Nb4Ru4C3N in I4mm, No. 107
functional: r²SCAN
remark: doubtful: the cell and its end members may not have kept one structure
ΔH_mix relative to NbRuN (P4/nmm) and NbRuC (P4/nmm): -0.881 meV per atom